La4SbN2 (Cmcm, #63) | PBEsol | energy of formation: -1.15 eV/atom
KLaSiSe4 (P21), neutral La vacancy, 28-atom cell | r²SCAN | net spin moment of the cell: 1 μB | largest spin moment on one atom: 0.154 μB
La3CuAl3Si2 (P31m), neutral Al vacancy, 27-atom cell | MS0 | density of states within about 0.4 eV of the Fermi level: 0.430 states/eV per atom
Au5CuBi4 (I4), (110) surface, 12.1 Å film | HSE06 | work function: 4.37 eV